wolframite-type MoMnO$_{4}$ (#13) / r2SCAN+U / total magnetic moment per atom: 0.0 Bohr magnetons per atom
ZrLi$_{2}$S$_{3}$ (#12) / r2SCAN / total magnetic moment per atom: 0.0 Bohr magnetons per atom
RbAsCl$_{6}$ (#216) / r2SCAN+rVV10 / total magnetic moment per atom: 0.0 Bohr magnetons per atom
PbSb$_{3}$OSe$_{2}$S$_{2}$F (#12) / r2SCAN+rVV10 / total magnetic moment per atom: 0.0 Bohr magnetons per atom
W$_{3}$NaTe$_{3}$ (#176) / r2SCAN+rVV10 / total magnetic moment per atom: 0.0 Bohr magnetons per atom
ScMg$_{2}$AgS$_{4}$ (#139) / r2SCAN+rVV10 / total magnetic moment per atom: 0.0 Bohr magnetons per atom
ordered Tc$_{3}$Ge$_{0.5}$Si$_{0.5}$ (#123) / PBEsol / total magnetic moment per atom: 0.0 Bohr magnetons per atom
GaTlCs$_{6}$Sb$_{4}$ (#2) / r2SCAN / total magnetic moment per atom: 0.0 Bohr magnetons per atom